Simulation summary

La7GeBi2N2 (I4/mmm) was studied in r²SCAN+rVV10, where its 2p-projected local density of states at the Fermi level per eV per nitrogen atom equals 0.065. Within DFT (r2SCAN), Ga5Al2 (C2/c) is found to have a dNN(Ga–Al) of 2.68 Å and a dNN(Ga–Ga) of 2.74 Å. Within hybrid DFT (HSE06), Ba2CaAg2CuF14 (C2/c) is found to have a theoretical E_gap of 0.90 eV. Ca2InOsO6 (P21/c) was studied in DFT (r2SCAN), where its hydrostatic pressure coefficient of the energy gap equals 3.1 meV/GPa, its theoretical dE_g/d ln V equals -0.52 eV, its theoretical direct-gap volume deformation potential aV equals -0.54 eV, its normalized volume derivative of the magnetic moment, (V/M)(dM/dV) equals 0.06 and its bulk modulus of elasticity equals 166 GPa.